Computed values

rVV10 run on tin ditelluride in P42/nmc (remark: doubtful: it relaxed to a cell whose proportions differ from the given one's by over 8%) finished: average volume per atom = 37 A^3/atom
SevenNet-l3i5 (machine-learned potential) run on Mg-Cd-Cu-Ga compound MgCd3Cu6Ga2 in P3m1 finished: B0 = 103 GPa
HISS run on Ba-Mg-Bi compound BaMg2Bi2 in I4/mmm, (101) face, 4.4 Å film finished: calculated band gap = 1.3 eV
optB88-vdW run on TaMoS3Se in R3m, arsenic at the selenium position (As(Se)), 1 in 4 finished: density of states within about 0.4 eV of the Fermi energy = 0.596 states/eV per atom
DFT-PBEsol run on Hf-Ni-Cu compound HfNi2Cu3 in P6/mmm finished: average volume per atom = 13 A^3/atom
DFT-r2SCAN run on Ba-Cu-In compound BaCu2In in P63/mmc, (10-10) face, 3.9 Å film finished: specific surface energy = 0.9 J/m2
DFT-r2SCAN run on cadmium metastannate in P21/m finished: average volume per atom = 15 A^3/atom
DFT-HSE06 run on cesium sodium chromium fluoride Cs2NaCrF6 in Fm-3m, neutral cesium monovacancy (V(Cs)), 40-atom cell, from the pure elements (remark: doubtful: it includes the strain energy of another functional's geometry) finished: ΔEf = 5.8 eV
DFT-PBEsol run on Mg-Pt compound MgPt8 in I4/mmm finished: density of states within about 0.4 eV of the Fermi energy = 1.008 states/eV per atom
DFT-r2SCAN run on magnesium zinc oxide Mg2ZnO3 in Ama2 finished: average volume per atom = 14 A^3/atom
rVV10 run on V2CS2 in P-3m1, neutral carbon monovacancy (v(C)), 35-atom cell, from the pure elements finished: ΔEf = 1.4 eV
DFT-r2SCAN run on Ba2Pd4As3Bi in C222, copper at the palladium position (Cu(Pd)) (site 2 of 3), 1 in 12 finished: ΔE_sub = 0.5 eV
r2SCAN+D3(BJ) run on Sb6STe8 in Cm, neutral tellurium monovacancy (V(Te)) (site 5 of 5), 30-atom cell, from the pure elements finished: ΔEf = 1.5 eV
SevenNet-l3i5 (machine-learned potential) run on Ni-Sn compound NiSn in P63/mmc finished: ΔHf = -0.2 eV atom⁻¹ [lab value: NiSn (phase not stated): formation enthalpy = -62.7 kJ/mol (298 K)]
DFT-r2SCAN run on Ag7Al in C2/m, neutral Ag vacancy (next to 10 Ag and 2 Al), 32-atom cell finished: density of states within about 0.4 eV of the Fermi energy = 0.283 states/eV per atom
DFT-r2SCAN run on Pt-Zn compound Pt5Zn in P4/mmm, (110) face, 9.7 Å film finished: calculated band gap = 0.0 eV
DFT-HSE06 run on La-Pd-Rh-Hg compound LaPd2Rh2Hg in Imm2 finished: calculated band gap = 0.0 eV
AM05 run on KLaGeSe4 in P21, neutral germanium-on-selenium antisite (Ge(Se)) (site 1 of 4), 28-atom cell finished: total spin magnetic moment of the cell = 1.999 Bohr magnetons, maximum site-projected spin moment = 0.531 Bohr magnetons
DFT-r2SCAN run on Pt-Ag-Zn compound Pt2AgZn2 in P4/mbm, (100) face, 11.0 Å film finished: mean nearest-neighbour distance = 2.594 angstrom, separation of the film's two opposite outermost atomic planes = 9.491 angstrom, minimum interatomic distance = 2.535 angstrom
DFT (LDA) run on Fe-Ir compound Fe3Ir13 in Amm2, neutral iron-on-iridium antisite (Fe(Ir)) (site 3 of 7), 32-atom cell, Ir-rich (remark: doubtful: it includes the strain energy of another functional's geometry) finished: ΔEf = 0.2 eV
TASK run on scandium indium chromium oxide ScIn2CrO6 in R3 finished: maximum site-projected spin moment = 3.056 Bohr magnetons
DFT-PBEsol run on AgMnSe2 in R3m (remark: not the ground state) finished: ΔHf = -0.2 eV atom⁻¹
LAK run on Mg2VO4 in Fd-3m, Li substituting for V, 25% Li finished: density of states within about 0.4 eV of the Fermi energy = 0.075 states/eV per atom, total spin magnetic moment of the cell = 0.000 Bohr magnetons, maximum site-projected spin moment = 0.000 Bohr magnetons
r2SCAN+SOC run on NbPd9Ag2 in P4/mmm, In substituting for Pd (site 1 of 4), 1 in 18 (remark: doubtful: it includes the strain energy of another functional's geometry) finished: ΔE_sub = 0.4 eV
N12 run on PbGeTeO6 in P312 (remark: doubtful: it includes the strain energy of another functional's geometry) finished: ΔHf = -1.4 eV atom⁻¹
DFT-HSE06 run on strontium calcium magnesium germanide SrCaMg8Ge6 in I4/mmm finished: density of states within about 0.4 eV of the Fermi energy = 0.123 states/eV per atom
vdW-DF-C09 run on ordered MgS0.5Se0.5 in I-42d, iodine at the sulfur position (I(S)), 25% I (remark: doubtful) finished: total spin magnetic moment of the cell = 0.048 Bohr magnetons, maximum site-projected spin moment = 0.011 Bohr magnetons
DFT-HSE06 run on Mg2SnSiN4 in I-42m finished: calculated largest gap near EF = 2.718 eV, calculated highest occupied to lowest unoccupied eigenvalue gap = 2.718 eV
PET-OMat-S (machine-learned potential) run on ordered In0.5Al0.5Se in R3m finished: ΔHf = -0.6 eV atom⁻¹
HISS run on rhodium germanide Rh2Ge in Pnma, (100) face, 10.8 Å film finished: workfunction = 4.6 eV
r2SCAN+D3(BJ) run on tantalum tungsten molybdenum selenide Ta2WMoSe8 in P-6m2 finished: density of states within about 0.4 eV of the Fermi energy = 0.353 states/eV per atom
PET-OMat-S (machine-learned potential) run on IrCo4Pt in P-3m1 finished: B0 = 215 GPa